Simulation summary

Calculations on tricarbonyl(trimethylenemethane)ruthenium adsorbed on a full inhibitor layer of benzoic acid (bound by PhCOOH + OH* → C7H5O2* + H2O; 3.4 per nm²) on amorphous SiO$_2$ surface with an OH density of 4.1 nm⁻² (1.45 nm² supercell) with transition-state theory on optB88-vdW//r2SCAN+rVV10 (remark: not checked against measurements; one patch of a glass that a learned potential made; the slab has a lower form; with estimated vibrations) yield a k$_B$ T² d ln k$_{des}$/dT for molecular desorption at 250 °C of 0.68 eV, a log10 of the rate coefficient for molecular desorption in s⁻¹ at 150 °C of 9.5, a log10 of the rate coefficient for molecular desorption in s⁻¹ at 250 °C of 11.0 and a log10 of the rate coefficient for molecular desorption in s⁻¹ at 350 °C of 12.1.

Calculations on HfCl4 adsorbed on a full inhibitor layer of (dimethylamino)trimethylsilane (bound by SiMe3(NMe2) → SiC3H9* + C2H6N*; 1.2 per nm²) on W(110) surface covered by half a monolayer of oxygen on triply coordinated sites in a (2×1) pattern (1.70 nm² supercell) with transition-state theory on rev-vdW-DF2//r2SCAN+rVV10 (remark: not checked against measurements; with estimated vibrations) yield a k$_B$ T² d ln k$_{des}$/dT for molecular desorption at 250 °C of 1.28 eV, a log10 of the rate coefficient for molecular desorption in s⁻¹ at 150 °C of 1.9, a log10 of the rate coefficient for molecular desorption in s⁻¹ at 250 °C of 4.9 and a log10 of the rate coefficient for molecular desorption in s⁻¹ at 350 °C of 6.8.

With transition-state theory on rev-vdW-DF2//r2SCAN+rVV10, we obtain for H2 adsorbed on TiN(111), with a full layer of O in the places of the next N, and H on one O in three, carrying the product of O-H* + RuCpEt(CO)2 → O-RuEt(CO)2* + CpH (0.93 nm² supercell) (remark: not checked against measurements; the precursor's own reaction is doubtful) a k$_B$ T² d ln k$_{des}$/dT for molecular desorption at 250 °C of 0.01 eV, a log10 of the rate coefficient for molecular desorption in s⁻¹ at 150 °C of 12.9, a log10 of the rate coefficient for molecular desorption in s⁻¹ at 250 °C of 12.9, a log10 of the rate coefficient for molecular desorption in s⁻¹ at 350 °C of 12.9 and a log10 of the rate coefficient for molecular desorption in s⁻¹ at 450 °C of 12.9.

With transition-state theory on optB88-vdW//r2SCAN+rVV10, we obtain for MoCl5 adsorbed on a full inhibitor layer of (dimethylamino)trimethylsilane (bound by SiMe3(NMe2) → SiC3H9* + C2H6N*; 1.1 per nm²) on (0001)-oriented Ru with a (2×2) superstructure of hcp-bound O (one O per four surface Ru atoms) (1.76 nm² supercell) (remark: not checked against measurements; the inhibitors move aside, over an unknown barrier; with estimated vibrations) a k$_B$ T² d ln k$_{des}$/dT for molecular desorption at 400 °C of 3.47 eV, a log10 of the rate coefficient for molecular desorption in s⁻¹ at 250 °C of -14.7, a log10 of the rate coefficient for molecular desorption in s⁻¹ at 400 °C of -7.2 and a log10 of the rate coefficient for molecular desorption in s⁻¹ at 550 °C of -2.5.

With transition-state theory on optB88-vdW//r2SCAN+rVV10, we obtain for trimethylgallium adsorbed on a full inhibitor layer of (dimethylamino)trimethylsilane (bound by SiMe3(NMe2) + H* → SiC3H9* + C2H7N; 2.5 per nm²), less one molecule per cell, on amorphous HfO$_2$ surface with an OH density of 6.7 nm⁻² (1.19 nm² supercell) (remark: not checked against measurements; one patch of a glass that a learned potential made; with estimated vibrations) a k$_B$ T² d ln k$_{des}$/dT for molecular desorption at 250 °C of 1.09 eV, a log10 of the rate coefficient for molecular desorption in s⁻¹ at 150 °C of 6.6, a log10 of the rate coefficient for molecular desorption in s⁻¹ at 250 °C of 9.1 and a log10 of the rate coefficient for molecular desorption in s⁻¹ at 350 °C of 10.7.